- amorphous oxide of In and Ga in the atomic ratio 2:1, In atom (with a share of the trapped electrons; neighbours O at 2.14, 2.20, 2.20 and 2.25 Å; nearest metal In at 3.13 Å; 1.84 Å from the defect) at an O vacancy (charge 0; the missing O was bonded to 4 In; nearest metals In at 1.8 Å, In at 1.9 Å, In at 2.4 Å, In at 2.5 Å and Ga at 3.5 Å): DFT (r2SCAN) (remark: a learned potential made the glass) defect-induced increase in the s-electron population of the atom's sphere 0.10
- normal spinel magnesium aluminum oxide, phosphorus-on-oxygen substitution (P<sub>O</sub>), under the most favourable growth conditions for the dopant, Δμ_P = -0.18 eV and Δμ_O = -4.73 eV relative to the elemental phases: r²SCAN with HSE06 band edges (remark: not checked against measurements) defect formation energy at the valence band maximum (q = +2) -0.78 eV, defect formation energy at the valence band maximum (q = +1) 1.74 eV, defect formation energy at the valence band maximum (q = 0) 5.11 eV, defect formation energy at the valence band maximum (q = -1) 9.23 eV, formation energy with the Fermi level at midgap 5.11 eV
- the reaction cyclo[CCCHCH2CHCCHCH]* → CCHCH2CHCCHCHC* on Pt(111): harmonic transition-state theory on RPBE//rev-vdW-DF2 log10 k<sub>fwd</sub> (s⁻¹) at 200 °C 3.5, log10 k<sub>fwd</sub> (s⁻¹) at 300 °C 5.2, log10 k<sub>fwd</sub> (s⁻¹) at 400 °C 6.5, decadic logarithm of the backward rate coefficient in s⁻¹ at 300 °C -2.4
- β-Si3N4 (P63/m), Hf on Si's site next to interstitial O, net spin 0 μB at charge 0 and 1 μB at charge -1: HISS (remark: a lower electronic state was found; one charge is never the lowest (negative U); such values missed their lab check) vertical emission energy for recombination of a conduction band electron with the defect in charge state 0 0.42 eV, vertical photoionization energy for electron emission from charge state -1 6.55 eV, vertical emission energy for radiative capture of a hole by the defect in charge state -1 0.08 eV, vertical absorption energy for exciting a valence band electron to the defect at charge 0 6.20 eV
- (111) face of bare palladium, ordered monolayer of the thiol C8H18S (R-SH → RS* + ½ H2, R = octyl): BEEF-vdW on rev-vdW-DF2 geometries (remark: this kind of calculation missed its lab check; r2SCAN+rVV10's magnetism here may be an artefact) surface coverage that minimizes the energy per molecule (out of 3.81, 4.36 and 5.09) 3.81 molecules/nm²
- gas-phase reaction Cr(CO)5(PF3) → Cr(CO)4(PF3) + CO: a collision-limit estimate on ωB97M-V//PBE0-D3(BJ) (remark: not checked against measurements) log10 of the upper limit to the high-pressure-limit rate constant (s⁻¹) at 200 °C 0.1, log10 of the upper limit to the high-pressure-limit rate constant (s⁻¹) at 300 °C 3.3, log10 of the upper limit to the high-pressure-limit rate constant (s⁻¹) at 400 °C 5.6
- rhombohedral antimony(III) telluride, manganese-on-antimony substitution (Mn<sub>Sb</sub>), each chemical potential set to the energy per atom of the pure element: rev-vdW-DF2 with HSE06 band edges (remark: an unsure finite-size correction; not checked against measurements) formation energy with the Fermi level at midgap -0.16 eV, favored charge state for the Fermi level at the gap center -1 e
- MoC (P-6m2), Zn migration by the vacancy mechanism, on C's site, paired with a vacancy of C: DFT (r2SCAN) (remark: this method missed its lab check) diffusion activation energy at constant vacancy concentration 1.81 eV
- migration of atomic boron out toward the stepped (211) face of rhodium, B areal density 1.4 nm⁻², from the energetically preferred site 2.15–4.3 Å below the surface to that in the top 2.15 Å: r²SCAN+rVV10 + harmonic transition-state theory on rescaled rev-vdW-DF2 geometries and vibrations (remark: not checked against measurements; the slab may have a lower magnetic state) base-10 logarithm of the rate constant in s⁻¹ at 200 °C -7.4, base-10 logarithm of the rate constant in s⁻¹ at 300 °C -3.8, base-10 logarithm of the rate constant in s⁻¹ at 400 °C -1.2
- cubic yttria, pair made of a germanium-on-yttrium substitution and a nitrogen-on-oxygen substitution (Ge<sub>Y</sub>–N<sub>O</sub>), charge +1, spin 1/2, on the Y site with 6 O at a mean 2.28 Å, about C1 symmetry, nucleus: Ge with 3 O at 1.82 to 1.83 Å and 1 N at 1.86 Å, part of the defect, 1.86 Å from the atom with the most spin: r²SCAN on HSE06 geometries (remark: the isotropic part lacks core polarization) isotropic hyperfine coupling A<sub>iso</sub> of the ⁷³Ge nucleus 22.5 MHz, b(⁷³Ge) (hyperfine tensor with A∥ = a + 2b) 0.50 MHz
- Si(100)-(2×1), with one H on each dimer atom, etch step (*Si)SiBr3 + Br(g) → *Si• + SiBr4(g) (Br• breaking the last Si-Si back bond; once the site has reacted with 2 HBr), 1.18 nm² cell: HSE06-D3(BJ)//r²SCAN+rVV10 (remark: this method missed its lab check on barriers; a barrierless path may exist; its electronic state is in doubt; semilocal DFT tends to lower or remove radicals' barriers; the path was followed in a higher electronic state) ΔE‡ relative to the adsorbed state 0.87 eV, reverse activation energy from the adsorbed products 2.32 eV
- a shorted capacitor of polar (Pca21) HfO2 (001) between W(110) electrodes, 8 cation planes thick, bcc W strained to fit the film, abrupt single-domain model, polarization counted from cubic fluorite, with 1 O removed for each outermost cation at its top interface, polarized away from the top interface, planes counted from the interface that the polarization points away from: r²SCAN+rVV10 (remark: not checked against measurements) avg. cation Bader charge, cation plane no. 7 2.65 e, avg. cation Bader charge, cation plane no. 8 2.28 e
- (101) face of alpha-cristobalite (SiO<sub>2</sub>) bearing 4.9 fluorine atoms per square nanometer, surface F atom (bonded to Zr of the adsorbate; 0.4 Å above the adsorbate-free surface's top heavy atom) beside reacted Zr(NMe2)4 (split into C6H18FN3Zr (with F from the slab, on O and Si) and C2H6N (on Si)), adsorption density 0.61 nm⁻²: HSE06 ΔSCF on r²SCAN+rVV10 geometries (remark: its lab check passed, but had no case like this; other products may be lower) F 1s core-level binding energy (CLBE, from the surface's pre-adsorption vacuum level, aligned to one measured peak) 690.63 eV
- rhombohedral bismuth(III) selenide, gold interstitial (Au<sub>i</sub>): HSE06 + a hydrogenic model with r²SCAN's band mass (remark: a lower state may be missing; spin-orbit coupling matters here, and is left out; less sure for a partly filled d or f shell; this method missed its lab check) (+/0) defect level above the top of the valence band 0.84 eV, (+/0) defect level below the bottom of the conduction band 0.00 eV
- hydroxylated monoclinic HfO2(-111), with 2.3 terminal OH and 2.3 bridging OH per nm², band of the antisymmetric Hf-O stretch of O bonded to two Hf (one mode per cell) at the reacting site before the step (O)2HfCl2* + H2O → (O)2HfCl(OH)* + HCl (earlier: HfCl4 binds at O-H and loses Cl as HCl, then the grafted group loses Cl as HCl to another O-H), 1.3 nm² cell: DFT (PBEsol) (remark: not checked against measurements) I<sub>IR</sub> per cell (E ⊥ surface) 110 km/mol
- silicon carbide (P6<sub>3</sub>mc), Si recoil, 4H phase, one MD run in a 192-atom cell at 0 K, primary knock-on atom at one of the nonequivalent lattice sites with 4 carbon neighbours, launched with 61.6 eV roughly 3° from [0001] and 3° from head-on with a bonded atom, its line of flight missing the carbon atom 1.9 Å ahead by 0.1 Å: r²SCAN molecular dynamics number of carbon vacancies remaining 0.00, number of silicon vacancies remaining 0.00, residual misplaced atom count (interstitial, shifted or anti-site) 2, like-atom replacement count 0.00, distance between the initial and final positions of the primary knock-on atom (PKA) 1.6 Å
- amorphous oxide with a metal composition of In:Ga:Zn = 3:2:1, O atom (bonded to 3 In and 1 Ga; 2.40 Å from the defect) at an O vacancy (charge +2; the missing O was bonded to 2 In, 1 Ga and 1 Zn; nearest metals In at 2.3 Å, In at 2.3 Å, Ga at 2.3 Å, Zn at 2.4 Å and Ga at 3.6 Å): DFT (r2SCAN) (remark: such values missed their lab check; a learned potential made the glass; includes a lasting rearrangement of the glass; the sign means little, as η is near 1) C_Q(¹⁷O) -2.71 MHz, electric field gradient asymmetry parameter 0.96
- zincite (ZnO), Tc on Zn's site, charge +2, spin 1/2, about Cs symmetry, nucleus: O with 3 Zn at 1.95 to 1.97 Å and 1 Tc at 2.15 Å, 2.15 Å from the atom with the most spin: hybrid DFT (HSE06) (remark: the ground state is unsure) ¹⁷O quadrupole coupling constant 0.67 MHz, asymmetry parameter η 0.89, integrated spin magnetization in the atom's Voronoi volume 0.011 electrons, N<sub>p</sub>↑ − N<sub>p</sub>↓ in the atom's PAW sphere -0.001 electrons
- zinc-blende SiGe (F-43m), chromium-on-silicon substitution (Cr<sub>Si</sub>), an ordered alloy, charge 0, spin 1, about Td symmetry, nucleus: Si with 4 Ge at 2.39 to 2.40 Å, 3.92 Å from the atom with the most spin, mean of 12 alike: DD-PBE0 on HSE06 geometries (remark: may be spin-contaminated; the isotropic part lacks core polarization) ²⁹Si isotropic hyperfine coupling constant -7.99 MHz, axial component b of the ²⁹Si hyperfine tensor (A∥ = a + 2b) 0.46 MHz
- amorphous oxide with a metal composition of In:Ga:Zn = 2:1:1, O atom (bonded to 1 In, 1 Ga and 1 Zn; 3.18 Å from the defect) at an O vacancy holding one H (charge -1; as H on metal; the missing O was bonded to 1 Ga and 2 Zn; nearest metals Zn at 1.6 Å, Ga at 1.6 Å, Zn at 2.6 Å, Zn at 2.7 Å and Zn at 3.4 Å): HSE06 on r²SCAN geometries (remark: such values missed their lab check; a learned potential made the glass; it may ionize in a larger cell; metals trap two of the electrons, and in HSE06 such forms are almost never as stable as charge +1) C_Q(¹⁷O) 4.45 MHz
- wurtzite gallium(III) nitride (P6<sub>3</sub>mc), pair made of a beryllium-on-gallium substitution and the fluorine interstitial (Be<sub>Ga</sub>–F<sub>i</sub>), charge -1, spin 1/2, about Cs symmetry, nucleus: F with 1 Be at 1.54 Å, part of the defect, 2.05 Å from the atom with the most spin: PBEsol on HSE06 geometries integrated spin magnetization in the atom's Voronoi volume 0.124 electrons
- alpha-Al2O3 (R-3c), vanadium (V, which isn't a vacancy) on Al's site, charge -1, spin 3/2, about C3 symmetry, nucleus: Al with 6 O at 1.88 to 1.96 Å, 2.63 Å from the atom with the most spin: hybrid DFT (HSE06) quadrupole coupling constant C<sub>Q</sub>(²⁷Al) 1.50 MHz, asymmetry parameter η 0.00, integrated spin magnetization in the atom's Voronoi volume 0.006 electrons, spin-up minus spin-down s occupation in the atom's PAW sphere -0.001 electrons, d contribution to the site's PAW-sphere spin magnetisation 0.002 electrons
- P(CH<sub>3</sub>)<sub>3</sub> on θ-CuAl<sub>2</sub>(101), Al/Cu termination: detailed balance with unit sticking on optB88-vdW//rev-vdW-DF2 (remark: the same calculation in rev-vdW-DF2 missed its lab check on binding energies) log10(k<sub>des</sub>/s⁻¹) at 200 °C 4.4, log10(k<sub>des</sub>/s⁻¹) at 300 °C 6.4, log10(k<sub>des</sub>/s⁻¹) at 400 °C 7.8
- niobium trialuminide (I4/mmm), D0₂₂, (001)[010] shear, other stress components relaxed: DFT (r2SCAN) deformation energy (1.4% strain in shear) 1.1 meV per atom, deformation energy (3.5% strain in shear) 7.0 meV per atom, deformation energy (7% strain in shear) 27.5 meV per atom, deformation energy (10.5% strain in shear) 60.5 meV per atom, deformation energy (14% strain in shear) 104.6 meV per atom, deformation energy (17.5% strain in shear) 157.8 meV per atom
- hydroxylated bixbyite In2O3(111), with 3.4 bridging OH per nm², adsorbed product of the step OH* + N2H4 → NHNH2* + H2O, coverage 0.56 per nm²: r²SCAN on r²SCAN+rVV10 geometries (remark: the product may have lower forms) change in vacuum level on adsorption (after minus before) -0.29 eV
- Re_3/C54-TiSi<sub>2</sub>(001) (bare), energetically preferred flat adsorption geometry: r²SCAN+rVV10 (remark: the flat form may be barely stable, or a saddle; the thin slab distorts; the surface is metastable, as it has a lower form) shortest Re-Re bond length in the cluster 2.44 Å, shortest interatomic distance to Si in the surface 2.32 Å, cluster net charge from Bader analysis -2.49 e, Hirshfeld-partitioned net spin moment on the supported cluster 0.8 μB, adhesion energy of the cluster to the support, without cluster relaxation energy (positive = attractive) 13.18 eV
- Mo((CH3)3CN)2(N(CH3)2)2 adsorbed on Mo(110) precovered with 24.0 B per nm², in-plane cell area 1.75 nm²: r²SCAN+rVV10//rev-vdW-DF2 (remark: the same calculation in rev-vdW-DF2 missed its lab check on clean surfaces; the search may have missed a lower arrangement of the layer) adsorption energy difference from the bare surface (positive if weaker) 0.90 eV
- extra Co atom in methyl-doped organosilicate glass (SiCOH) at one CH3 to three Si, charge state +2, E<sub>F</sub> at midgap, averaged over the lowest-energy site of each cell: DD-PBE0 on r²SCAN geometries (remark: not checked against measurements; the glass is a bond-switching model) formation energy with μ_Co set to the energy of an isolated Co atom -1.06 eV
- wurtzite AlN with 8.33% Mg and 8.33% Hf on the cation sublattice, (0001) film, +1% biaxial strain, Al<sub>40</sub>Mg<sub>4</sub>Hf<sub>4</sub>N<sub>48</sub> SQS cell, homogeneous polarization switching via the h-BN-like structure: r²SCAN+rVV10 (remark: this method missed its lab check; real films switch at far lower fields) E<sub>c</sub> (intrinsic, max. path slope, forward) 25.3 MV/cm, E<sub>c</sub>,int from the path's maximum slope, backward direction 24.7 MV/cm
- low-density a-InGaZnO<sub>4</sub> (ρ = 4.75 g/cm³), O vacancy holding one H (charge +1): DFT (r2SCAN) (remark: not checked against measurements; a learned potential made the glass; with the core hole its sign may differ; some sites include a lasting rearrangement of the glass) 1σ spread over 24 sites of the initial-state O 1s core-level shift, site-averaged over O atoms within 4 Å of the defect, relative to those atoms without the defect 0.12 eV
- luzonite Ga<sub>3</sub>AlAs<sub>4</sub> (P-43m), boron interstitial (B<sub>i</sub>), alloy with ordered site occupancies: DD-RSH-CAM (remark: the guest may have taken a host atom's site) closest boron–arsenic distance, charge state +3 2.12 Å
- MoSi<sub>2</sub>(110) surface step SiCl<sub>2</sub>I(a) → SiClI(a) + Cl(a) (tetragonal phase, Mo/Si-terminated): harmonic transition-state theory on r²SCAN+rVV10//rev-vdW-DF2 (remark: the same calculation in rev-vdW-DF2 missed its lab check on barriers) log10 k<sub>b</sub> (s⁻¹ per site, unit coverages) at 300 °C 9.9